DFT results

r²SCAN+rVV10 gives P21/c ZrO2 with 6.25% of the cations replaced by Y and 6.25% by Nb (on a (001) polar-phase template at 0% epitaxial strain, in its own energetically favored orientation, one Zr28Y2Nb2O64 quasirandom configuration) (remark: not checked against measurements) a min(apc, bpc, cpc) of 5.069 Å, a length of the middle pseudocubic axis of 5.276 Å and a largest of the three pseudocubic cell lengths of 5.276 Å.
DFT-HSE06 gives gadolinium–gallium co-doped tetragonal Hf0.5Zr0.5O2 (P42/nmc), on 6.25% and 6.25% of cation sites respectively, with 3.12% of O sites vacant as compensation (fully relaxed, single Hf14Zr14Gd2Ga2O62 SQS) (remark: not checked against measurements) a min(apc, bpc, cpc) of 5.084 Å, a length of the middle pseudocubic axis of 5.124 Å and a largest of the three pseudocubic cell lengths of 5.125 Å.
DFT-HSE06 predicts that Sr/Mo co-doped tetragonal ZrO2 (P42/nmc) with 3.12% Sr and 3.12% Mo on the cation sites (fully relaxed, single Zr30SrMoO64 SQS) (remark: not checked against measurements) has a min(apc, bpc, cpc) of 5.093 Å, a length of the middle pseudocubic axis of 5.102 Å and a largest of the three pseudocubic cell lengths of 5.226 Å.
r²SCAN+rVV10 gives vacancy-compensated Co-doped Hf0.5Zr0.5O2 in the antipolar Pbca structure, 3.12% Co on cation sites, 1.56% V_O on O sites (fully relaxed, single Zr16Hf15CoO63 SQS) (remark: not checked against measurements) a min(apc, bpc, cpc) of 5.009 Å, a length of the middle pseudocubic axis of 5.076 Å and a largest of the three pseudocubic cell lengths of 5.234 Å.